crystal & symmetry & theory & calculated direct gap E_g,dir [eV] \\
\hline
K2Ge2Cl3Br3 & P-4m2 & HSE06@PBE & 0.793 \\